According to DFT-PBEsol, monoclinic B2 C1 Mg2 (space group C2/m, monoclinic) has a nearest-neighbor distance averaged over C atoms of 1.417 Å and a nearest-neighbor distance averaged over B atoms of 1.417 Å.